discandium carbide (#164), platinum substitutional on scandium, site fraction 1/18; PBEsol; average DOS within approximately ±0.4 eV of the Fermi level 0.715 states/eV per atom